Computed values

Calculations on Sn$_{9}$Cu$_{6}$Rh$_{14}$ in C2/m with r2SCAN yield a theoretical density of 10.75 g/cm^3, a ΔE vs. competing phases of 27 meV atom⁻¹, an E$_{coh}$ of 4.78 eV per atom and a density of states at the Fermi level of 0.45 per eV per atom.
With r2SCAN, we obtain for TaLaC$_{2}$ in C2/m a theoretical density of 9.13 g/cm^3, a ΔE vs. competing phases of 73 meV atom⁻¹, an E$_{coh}$ of 7.20 eV per atom and a density of states at the Fermi level of 0.32 per eV per atom.